Calculated properties

Calculations on the removal of one surface atom as NH3(g) on AlN(10-10), with one NH2 on each top Al and one H on each top N, after adsorbing 8.6 HF per nm² (0.93 nm² cell) with r²SCAN+rVV10 (remark: not checked against measurements; a rebuilt layer, which a real surface needn't reach; an upper bound) yield a removal energy (at the easiest site found, with any ligands taken from the surface) of 1.11 eV.
Calculations on the reaction 1/2 Cl2(g) → Cl(surface) on initially clean β-Si₃N₄(101̄0) with 1.5 Cl/nm² adsorbed (lateral cell area of 1.32 nm²) with r²SCAN+rVV10 (remark: not checked against measurements; a rebuilt layer, which a real surface needn't reach) yield a mean reaction energy (from zero up to this coverage) of -3.37 eV.
Calculations on the gas-phase dissociation InPhCl2 → InCl2 + Ph with B2GP-PLYP-D3(BJ)//ωB97X-D3(BJ) (remark: not checked against measurements) yield a bond dissociation energy at 0 K of 3.18 eV.
With PBEsol on rescaled r²SCAN geometries, we obtain for a freestanding nanowire (growth direction [110], diameter 1.26 nm) of molybdenum disilicide (I4/mmm) (42 atoms/cell, cell formula Mo₁₄Si₂₈) (remark: functionals differ widely on its moments; its moments gain little, and may vanish with more k-points) a largest atomic magnetic moment of 0.35 μB, a lowest atomic magnetic moment (negative if opposed to the largest) of -0.01 μB and a net sum of the atomic magnetic moments (per 42-atom cell) of 0.82 μB.
With r²SCAN+rVV10, we obtain for the reaction EtOH → OEt* + H* (by O-H scission; EtOH = ethanol) on amorphous MoO₃, OH coverage 4.1 nm⁻² (native MoOx model) (lateral cell area: 1.46 nm²) (remark: one patch of a glass that a learned potential made) a H-O distance at the transition state (a bond that the reaction forms) of 1.27 Å, a O-Mo distance at the transition state (a bond that the reaction forms) of 2.03 Å, a O-H distance at the transition state (a bond that the reaction breaks) of 1.15 Å and a lower bound on the transition state's imaginary frequency of 1100 cm-1.
Calculations on an ordered monolayer of the phosphonic acid C8H19O3P (R-PO(OH)2 → RPO3H* + H*, R = octyl, H* on a surface anion) on pristine m-ZrO₂(1̄11) (molecular coverage 2.25 nm⁻², 1 per periodic cell) with rev-vdW-DF2 (remark: not checked against measurements; protons moved, so the layer isn't quite the equation's product) yield a reaction energy per molecule (from the uncoated surface and the gas, negative if favourable) of -3.83 eV and a reaction energy per area (from the uncoated surface and the gas, negative if favourable) of -8.6 eV/nm².
With r²SCAN+rVV10, we obtain for one CO molecule in amorphous Si₄₆N₃₂C₂₆H₂₈ (SiCN:H, [H] = 21 at.%) (one cell's bottleneck, ring composition 11 Si, 7 C, 4 N, center 1.87 Å from the nearest unperturbed host atom, shortest guest–host distance 2.07 Å (O–H)) (remark: not checked against measurements; the glass is a bond-switching model; for the intact gas, which may also react with the glass; counted from a lower form of the glass) a barrier to diffusion (highest point of the easiest path through the glass, relative to the lowest site) of 0.86 eV.
With detailed balance with unit sticking on RPBE//rev-vdW-DF2, we obtain for SiI₄ on Ni-terminated δ-Ni₂Si(100), axes b < a < c (remark: the same calculation in rev-vdW-DF2 missed its lab check on binding energies; some starts fell apart, so it may be short-lived) a log10 of the desorption rate constant in s⁻¹ (200 °C) of 11.1, a log10 of the desorption rate constant in s⁻¹ (300 °C) of 12.1 and a log10 of the desorption rate constant in s⁻¹ (400 °C) of 12.7.
With DD-r²SCAN, we obtain for the Hᵢ-La_{Hf} associate in m-hafnium dioxide (total magnetization (μB): 1 for q = -1, 0 for q = -2, metastable minimum for q = -1) (remark: one charge is never the lowest (negative U)) a transition level above valence band (-1/-2) of 3.00 eV and a transition level below conduction band (-1/-2) of 3.58 eV.
Calculations on Arᵢ in diamond cubic silicon (Fd3̄m) (defect conc. 1E20/cm³, charge 0) with HSE06 (partly with r²SCAN force constants) + T-matrix and Boltzmann transport (remark: the same calculation in r2SCAN missed its lab check) yield a mean phonon-defect scattering rate from the force-constant change alone (1 THz) of 0.053 ns⁻¹, a mean phonon-defect scattering rate from the force-constant change alone (1.5 THz) of 0.27 ns⁻¹, a mean phonon-defect scattering rate from the force-constant change alone (2 THz) of 0.88 ns⁻¹, a mean phonon-defect scattering rate from the force-constant change alone (3 THz) of 7.1 ns⁻¹, a mean phonon-defect scattering rate from the force-constant change alone (4 THz) of 66 ns⁻¹ and a mean phonon-defect scattering rate from the force-constant change alone (6 THz) of 140 ns⁻¹.
With optB88-vdW//rev-vdW-DF2, we obtain for SiH₃CH₃ surface species on a NbSi₂(101̄2) slab with silicon termination (remark: the same calculation in rev-vdW-DF2 missed its lab check) an adsorption energy (negative if bound) of -0.70 eV and a formation energy (against CH4(g), SiH4(g) and H2(g)) of -0.46 eV.
Calculations on the Ne–S pair (neutral atoms, isolated) (unrestricted formalism, lowest electronic state obtained) with scalar-relativistic r²SCAN yield an expectation value of S² (0.1 Å apart) of 2.00, an expectation value of S² (0.125 Å apart) of 2.00, an expectation value of S² (0.15 Å apart) of 2.00, an expectation value of S² (0.2 Å apart) of 2.00, an expectation value of S² (0.25 Å apart) of 2.00 and an expectation value of S² (0.3 Å apart) of 2.00.